{"formula": "Si substituting for Hf at the 180° domain wall on (110) in ferroelectric orthorhombic (Pca2_1) Hf0.5Zr0.5O2", "case": "with the tetragonal pattern reversed and the polar layers in register, cations ordered in planes that alternate along c, charge 0, defect at (0.5, 0.5, 0) of the non-polar parent's cell, one defect per 74 Å² of wall", "xc": "r²SCAN+rVV10", "remark": "not checked against measurements", "binding energy to the wall (positive if they attract) [eV]": 0.333, "size of its energy difference between the two domains [eV]": 0.000}
{"formula": "Gd in place of Hf at the head-to-tail 90° domain wall on (011) in polar orthorhombic (Pca21) HfO2", "case": "a twin that exchanges b and c, by the operation (a,c,b), charge -1, defect at (0.5, 0.5, 0) of the non-polar parent's cell, one defect per 74 Å² of wall", "xc": "r²SCAN on r²SCAN+rVV10 geometries", "remark": "not checked against measurements; the two domains differ here, though by symmetry they shouldn't; the periodic cell distorts the wall's potential step; the wall slides freely from some places; uncorrected for its images' field, which can attract the wall", "binding energy to the wall (positive if they attract) [eV]": 0.183}
{"formula": "(Sc_Hf, V_O) defect pair at the 180° domain wall parallel to (010) in the polar orthorhombic Pca2₁ phase of Hf0.5Zr0.5O2", "case": "with the tetragonal pattern reversed and the polar layers in register, which is locally Pbca, cations ordered in planes that alternate along c, charge +1, defect at (0, 0, 0) and (0.25, -0.25, 0.25) of the non-polar parent's cell, 3-fold O site, one defect per 53 Å² of wall", "xc": "HSE06 on r²SCAN+rVV10 geometries", "remark": "not checked against measurements; uncorrected for its images' field, which can attract the wall", "binding energy to the wall (positive if they attract) [eV]": 0.003, "size of its energy difference between the two domains [eV]": 0.001}
{"formula": "Sm substituting for Hf at the 180° domain wall on (010) in ferroelectric orthorhombic (Pca2_1) Hf0.5Zr0.5O2", "case": "with the tetragonal pattern reversed and the polar layers in register, which is locally Pbca, cations ordered in planes that alternate along c, charge -1, defect at (0, 0, 0) of the non-polar parent's cell, one defect per 53 Å² of wall", "xc": "r²SCAN+rVV10", "remark": "not checked against measurements; uncorrected for its images' field, which can attract the wall", "binding energy to the wall (positive if they attract) [eV]": 0.057, "size of its energy difference between the two domains [eV]": 0.000}
{"formula": "H substituting for O at the 180° domain wall on (010) in ferroelectric orthorhombic (Pca2_1) HfO2", "case": "with the tetragonal pattern kept and the polar layers in register, charge +1, defect at (0.25, 0.75, 0.25) of the non-polar parent's cell, 3-fold O site, one defect per 53 Å² of wall", "xc": "LDA on r²SCAN+rVV10 geometries", "remark": "not checked against measurements; uncorrected for its images' field, which can attract the wall", "binding energy to the wall (positive if they attract) [eV]": 0.037, "size of its energy difference between the two domains [eV]": 0.007}
{"formula": "paired Sc_Al and O_N substituents at the 180° DW on (21-30) in wz-AlN", "case": "an IDB* with a kink every 2½ cells, whose step moves those kinks, charge +1, defect at (0.333, 0.667, 0) and (0.333, 0.667, 0.5) of the non-polar parent's cell, one defect per 82 Å² of wall", "xc": "LDA on r²SCAN+rVV10 geometries", "remark": "not checked against measurements; uncorrected for its images' field, which can attract the wall", "binding energy to the wall (positive if they attract) [eV]": 0.153, "size of its energy difference between the two domains [eV]": 0.271}
{"formula": "vacancy–impurity pair (Al vacancy, O on the N site) at the 180° (11-20) domain wall in wurtzite-phase AlN", "case": "the armchair inversion boundary, charge -2, defect at (0.333, 0.667, 0) and (-0.333, 0.333, 0) of the non-polar parent's cell, one defect per 107 Å² of wall", "xc": "LDA on r²SCAN+rVV10 geometries", "remark": "not checked against measurements; uncorrected for its images' field, which can attract the wall", "binding energy to the wall (positive if they attract) [eV]": 0.430, "size of its energy difference between the two domains [eV]": 0.000}
{"formula": "Hf_Ga at the 180° (21-30) domain wall in wurtzite GaN", "case": "an IDB* with a kink every 2½ cells, whose step moves those kinks, charge +1, one defect per 87 Å² of wall", "xc": "HSE06 on r²SCAN+rVV10 geometries", "remark": "not checked against measurements; uncorrected for its images' field, which can attract the wall", "binding energy to the wall (positive if they attract) [eV]": 0.115, "size of its energy difference between the two domains [eV]": 0.000}
{"formula": "Ti_Zn at the 180° (21-30) domain wall in wurtzite ZnO", "case": "an IDB* with a kink every 2½ cells, whose step moves those kinks, charge +2, one defect per 89 Å² of wall", "xc": "PBEsol on r²SCAN+rVV10 geometries", "remark": "not checked against measurements; uncorrected for its images' field, which can attract the wall", "binding energy to the wall (positive if they attract) [eV]": 0.148, "size of its energy difference between the two domains [eV]": 0.001}
{"formula": "Al substituting for Hf at the 180° domain wall on (010) in ferroelectric orthorhombic (Pca2_1) Hf0.5Zr0.5O2", "case": "with the tetragonal pattern reversed and the polar layers in register, which is locally Pbca, cations ordered in planes that alternate along c, at +1% biaxial strain across the polar axis, charge -1, defect at (0, 0, 0) of the non-polar parent's cell, one defect per 53 Å² of wall", "xc": "r²SCAN+rVV10", "remark": "not checked against measurements; uncorrected for its images' field, which can attract the wall", "binding energy to the wall (positive if they attract) [eV]": 0.001, "size of its energy difference between the two domains [eV]": 0.000}
{"formula": "vacancy of Pb paired with a vacancy of O at the head-to-tail 90° domain wall on (101) in tetragonal PbTiO3", "case": "charge 0, defect at (0, 0, 0) and (-0.5, -0.5, 0) of the non-polar parent's cell, one defect per 89 Å² of wall", "xc": "r²SCAN+rVV10", "remark": "not checked against measurements", "binding energy to the wall (positive if they attract) [eV]": 0.285, "size of its energy difference between the two domains [eV]": 0.385}
{"formula": "a vacancy of O at the 180° domain wall on (100) in polar orthorhombic (Pca21) Hf0.5Zr0.5O2", "case": "with the tetragonal pattern reversed and the polar layers in register, cations ordered in planes that alternate along c, charge +1, defect at (0.25, 0.75, 0.25) of the non-polar parent's cell, 3-fold O site, one defect per 51 Å² of wall", "xc": "PBEsol on r²SCAN+rVV10 geometries", "remark": "not checked against measurements; the wall doesn't stay at some places; the wall slides freely from some places; uncorrected for its images' field, which can attract the wall", "binding energy to the wall (positive if they attract) [eV]": 0.527}
{"formula": "N_O substitutional defect at the 180° DW on (100) in tetragonal BaTiO3", "case": "with a and b clamped to SrTiO3, charge -1, defect at (0.5, 0.5, 0) of the non-polar parent's cell, one defect per 65 Å² of wall", "xc": "r²SCAN+rVV10", "remark": "not checked against measurements; uncorrected for its images' field, which can attract the wall", "binding energy to the wall (positive if they attract) [eV]": 0.008, "size of its energy difference between the two domains [eV]": 0.000}
{"formula": "Mg_Al + V_N complex at the (10-10)-plane 180° domain wall in wurtzite AlN", "case": "the zigzag inversion boundary IDB*, charge +2, defect at (0.333, 0.667, 0) and (0.333, 0.667, -0.5) of the non-polar parent's cell, one defect per 93 Å² of wall", "xc": "r²SCAN+rVV10", "remark": "not checked against measurements; uncorrected for its images' field, which can attract the wall", "binding energy to the wall (positive if they attract) [eV]": 0.488, "size of its energy difference between the two domains [eV]": 0.238}
{"formula": "Y_Al at the 180° (10-10) domain wall in wurtzite AlN", "case": "the zigzag inversion boundary IDB*, at +4% biaxial strain across the polar axis, charge 0, one defect per 94 Å² of wall", "xc": "HSE06 on r²SCAN+rVV10 geometries", "remark": "not checked against measurements", "binding energy to the wall (positive if they attract) [eV]": 0.198, "size of its energy difference between the two domains [eV]": 0.000}
{"formula": "Lu in place of Al at the 180° domain wall on (10-10) in wurtzite AlN", "case": "the zigzag inversion boundary IDB*, charge 0, one defect per 93 Å² of wall", "xc": "LDA on r²SCAN+rVV10 geometries", "remark": "not checked against measurements", "binding energy to the wall (positive if they attract) [eV]": 0.041, "size of its energy difference between the two domains [eV]": 0.000}
{"formula": "F in place of O at the 180° domain wall on (11-20) in R3c LiNbO3", "case": "the Y wall, charge +1, defect at (0.875, 0.25, 0.625) of the non-polar parent's rhombohedral cell, one defect per 82 Å² of wall", "xc": "HSE06 on r²SCAN+rVV10 geometries", "remark": "not checked against measurements; uncorrected for its images' field, which can attract the wall", "binding energy to the wall (positive if they attract) [eV]": 0.058, "size of its energy difference between the two domains [eV]": 0.000}
{"formula": "Sc_Al + Sc_Al defect pair at the 180° domain wall parallel to (11-20) in hexagonal wurtzite AlN", "case": "the armchair inversion boundary, charge 0, defect at (0.333, 0.667, 0) and (-0.333, 0.333, -0.5) of the non-polar parent's cell, one defect per 107 Å² of wall", "xc": "PBEsol on r²SCAN+rVV10 geometries", "remark": "not checked against measurements", "binding energy to the wall (positive if they attract) [eV]": 0.123, "size of its energy difference between the two domains [eV]": 0.000}
{"formula": "La in place of Hf paired with a vacancy of O at the 180° domain wall on (100) in polar orthorhombic (Pca21) HfO2", "case": "with the tetragonal pattern kept and the polar layers in register, charge +1, defect at (0.5, 0, 0.5) and (0.25, -0.25, 0.25) of the non-polar parent's cell, 3-fold O site, one defect per 51 Å² of wall", "xc": "HSE06 on r²SCAN+rVV10 geometries", "remark": "not checked against measurements; the defect changes its form as the wall passes; a layer can be half reversed, so the wall's places are only nominal; the wall slides freely from some places; the fixed cell favours places midway through a step; uncorrected for its images' field, which can attract the wall", "binding energy to the wall (positive if they attract) [eV]": 0.320}
{"formula": "Mg_Ti substitutional defect at the 180° DW on (100) in tetragonal PbTiO3", "case": "with a and b clamped to SrTiO3, charge -2, defect at (0.5, 0.5, 0.5) of the non-polar parent's cell, one defect per 65 Å² of wall", "xc": "r²SCAN+rVV10", "remark": "not checked against measurements; uncorrected for its images' field, which can attract the wall", "binding energy to the wall (positive if they attract) [eV]": 0.186, "size of its energy difference between the two domains [eV]": 0.001}
{"formula": "(Al_Hf, V_O) defect pair at the 180° domain wall parallel to (010) in the polar orthorhombic Pca2₁ phase of HfO2", "case": "with the tetragonal pattern kept and the polar layers in register, charge +1, defect at (0, 0, 0) and (-0.25, -0.25, 0.25) of the non-polar parent's cell, 3-fold O site, one defect per 53 Å² of wall", "xc": "PBEsol on r²SCAN+rVV10 geometries", "remark": "not checked against measurements; the wall slides freely from some places; the wall is held partway through a step, so it depends on the defects' spacing; uncorrected for its images' field, which can attract the wall", "binding energy to the wall (positive if they attract) [eV]": 1.143}
{"formula": "Si_Al at the 180° (21-30) domain wall in wurtzite AlN", "case": "an IDB* with a kink every 2½ cells, whose step moves those kinks, charge +1, one defect per 82 Å² of wall", "xc": "LDA on r²SCAN+rVV10 geometries", "remark": "not checked against measurements; uncorrected for its images' field, which can attract the wall", "binding energy to the wall (positive if they attract) [eV]": 0.092, "size of its energy difference between the two domains [eV]": 0.000}
{"formula": "Y substituting for Hf at the 180° domain wall on (110) in ferroelectric orthorhombic (Pca2_1) Hf0.5Zr0.5O2", "case": "with the tetragonal pattern reversed and the polar layers in register, cations ordered in planes that alternate along c, charge -1, defect at (0.5, 0.5, 0) of the non-polar parent's cell, one defect per 74 Å² of wall", "xc": "r²SCAN+rVV10", "remark": "not checked against measurements; uncorrected for its images' field, which can attract the wall", "binding energy to the wall (positive if they attract) [eV]": 0.107, "size of its energy difference between the two domains [eV]": 0.000}
{"formula": "Ta substituting for Zr at the 180° domain wall on (010) in ferroelectric orthorhombic (Pca2_1) ZrO2", "case": "with the tetragonal pattern reversed and the polar layers in register, which is locally Pbca, charge +1, defect at (0, 0, 0) of the non-polar parent's cell, one defect per 54 Å² of wall", "xc": "r²SCAN on r²SCAN+rVV10 geometries", "remark": "not checked against measurements; uncorrected for its images' field, which can attract the wall", "binding energy to the wall (positive if they attract) [eV]": -0.006, "size of its energy difference between the two domains [eV]": 0.002}
{"formula": "Hf_Al at the 180° (10-10) domain wall in wurtzite AlN", "case": "the zigzag inversion boundary IDB*, charge +1, one defect per 93 Å² of wall", "xc": "PBEsol on r²SCAN+rVV10 geometries", "remark": "not checked against measurements; uncorrected for its images' field, which can attract the wall", "binding energy to the wall (positive if they attract) [eV]": 0.035, "size of its energy difference between the two domains [eV]": 0.000}
{"formula": "Si substituting for Hf at the 180° domain wall on (010) in ferroelectric orthorhombic (Pca2_1) HfO2", "case": "with the tetragonal pattern reversed and the polar layers in register, which is locally Pbca, charge 0, defect at (0, 0, 0) of the non-polar parent's cell, one defect per 106 Å² of wall", "xc": "r²SCAN+rVV10", "remark": "not checked against measurements", "binding energy to the wall (positive if they attract) [eV]": 0.007, "size of its energy difference between the two domains [eV]": 0.000}
{"formula": "O-site vacancy at the (100)-plane 180° domain wall in Pca2₁ orthorhombic HfO2", "case": "with the tetragonal pattern kept and the polar layers in register, charge 0, defect at (0.25, 0.25, 0.25) of the non-polar parent's cell, 4-fold O site, one defect per 51 Å² of wall", "xc": "r²SCAN+rVV10", "remark": "not checked against measurements; the fixed cell favours places midway through a step", "binding energy to the wall (positive if they attract) [eV]": 0.045}
{"formula": "H substituting for O at the 180° domain wall on (100) in ferroelectric orthorhombic (Pca2_1) Hf0.5Zr0.5O2", "case": "with the tetragonal pattern reversed and the polar layers in register, cations ordered in planes that alternate along c, charge +1, defect at (0.25, 0.75, 0.25) of the non-polar parent's cell, 3-fold O site, one defect per 51 Å² of wall", "xc": "r²SCAN+rVV10", "remark": "not checked against measurements; the two domains differ here, though by symmetry they shouldn't; the wall doesn't stay at some places; the wall slides freely from some places; uncorrected for its images' field, which can attract the wall", "binding energy to the wall (positive if they attract) [eV]": 0.347}
{"formula": "Ce substituting for Hf at the 180° domain wall on (010) in ferroelectric orthorhombic (Pca2_1) HfO2", "case": "with the tetragonal pattern kept and the polar layers in register, charge 0, defect at (0, 0, 0) of the non-polar parent's cell, one defect per 53 Å² of wall", "xc": "r²SCAN+rVV10", "remark": "not checked against measurements", "binding energy to the wall (positive if they attract) [eV]": 0.267, "size of its energy difference between the two domains [eV]": 0.001}
{"formula": "B_Al at the 180° (11-20) domain wall in wurtzite AlN", "case": "the armchair inversion boundary, charge 0, one defect per 107 Å² of wall", "xc": "r²SCAN+rVV10", "remark": "not checked against measurements", "binding energy to the wall (positive if they attract) [eV]": 0.212, "size of its energy difference between the two domains [eV]": 0.000}
{"formula": "Ag_Li defect at the (11-20) 180° domain wall in R3c LiNbO3", "case": "the Y wall, charge 0, defect at (0.25, 0.25, 0.25) of the non-polar parent's rhombohedral cell, one defect per 82 Å² of wall", "xc": "HSE06 on r²SCAN+rVV10 geometries", "remark": "not checked against measurements", "binding energy to the wall (positive if they attract) [eV]": 0.081, "size of its energy difference between the two domains [eV]": 0.002}
{"formula": "N in place of O at the 180° domain wall on (11-20) in R3c LiNbO3", "case": "the Y wall, charge -1, defect at (0.25, 0.625, 0.875) of the non-polar parent's rhombohedral cell, one defect per 82 Å² of wall", "xc": "HSE06 on r²SCAN+rVV10 geometries", "remark": "not checked against measurements; the two domains differ here, though by symmetry they shouldn't; uncorrected for its images' field, which can attract the wall", "binding energy to the wall (positive if they attract) [eV]": 0.173, "size of its energy difference between the two domains [eV]": 0.037}